Computed values

compound  symmetry  case  method  remark  result
CoV₇  I4/mmm, no. 139  -  DFT-HSE06  doubtful: it includes the strain energy of another functional's geometry  formation enthalpy 0.0 eV/atom
Ti2In2N  R-3m  -  PET-OMAD-S (machine-learned potential)  -  formation enthalpy -1.0 eV/atom
Ga₂Y₂Mg  P4/mbm, no. 127  neutral Y_Ga center, relative to the pure elements, supercell of 30 atoms  SG4  doubtful: it includes the strain energy of another functional's geometry  formation enthalpy 2.3 eV
Sn₅La₂  P2/m, no. 10  neutral Vac_La center (10-fold site), simulation box of 28 atoms  HISS  -  D(E) averaged from about 0.4 eV below to about 0.4 eV above EF 0.434 states/eV per atom
Y₂C (001)  Fd3̄m, no. 227  film 5.1 angstroms in thickness  r²SCAN+SOC  -  surface formation energy 0.9 J/m^2
Li2YBiTe4  P2/m  Ti substituting for Bi, 1 in 4  DFT-HSE06  -  computed largest eigenvalue gap in the neighborhood of the Fermi level 1.623 eV; computed HOMO-LUMO energy gap ΔEHL 1.623 eV; M_tot per cell 1 μB; largest on-site spin moment 0.991 μB
Zn₂Au₂Pd₅ (010)  C2/m, no. 12  film 7.9 angstroms in thickness  DFT-HSE06  doubtful: it includes the strain energy of another functional's geometry  surface formation energy 1.3 J/m^2
Ag₂Zn₃MgF₁₀  Cm, no. 8  -  DFT (LDA)  -  cell volume per atom 12 Å3/atom